Crystal, Symmetry, Case, Method, Remark, Highest optical phonon frequency at Γ [cm-1]
LiNbO3-type ZnGeO3, R3c, applied [1-100]–[11-20] shear of +1.8%, GGA-PBEsol, without LO-TO splitting, 715